Calculated properties

1. SiH3 adsorbed on Ru/Si-terminated CsCl-type RuSi(110) precovered with 3.1 PF3 per nm², 0.97 nm² cell: rev-vdW-DF2 closest Si(ads)–Ru(surf) contact 2.42 angstrom, closest H(ads)–Ru(surf) contact 1.76 angstrom, largest Si-H bond length inside the adsorbate 1.71 angstrom